Simulation summary

[r2SCAN+rVV10] a free-standing (011) film of 12 cation layers cut from non-polar orthorhombic (Pbcn) ZrO2, indexed on a 5.0 × 5.6 × 5.2 Å cell, bare (remark: not checked against measurements): parent-crystal ΔE vs. bulk monoclinic (P21/c) = 142.5 meV per cation
[r2SCAN on r2SCAN+rVV10 geometries] unsupported (001) nanosheet comprising 8 cationic layers of t-HfO2 (P42/nmc), indices w.r.t. 3.6×3.6×5.2 Å cell, O swapped for 2 F on both sides, 2× per side per 25 Å² (remark: not checked against measurements): parent-crystal ΔE vs. bulk monoclinic (P21/c) = 147.5 meV per cation